Simulation summary

## (101) face of alpha-cristobalite SiO2 carrying 4.9 hydroxyls per square nanometre as single silanols, O atom (in C3H9O4Si; bonded to H and O; donating an H bond to O) of the adsorbed product of the step O-SiHMe(OEt)* + O3 → O-SiMe(OEt)(OOOH)* (earlier: SiHMe(OEt)2 binds at O-H and loses OEt as EtOH), adsorption density 0.61 nm⁻²
r²SCAN ΔSCF on r²SCAN+rVV10 geometries results
remark: its lab check passed, but had no case like this; the product may have lower forms
initial-state term of ΔEB(O 1s) relative to the substrate line: 1.68 eV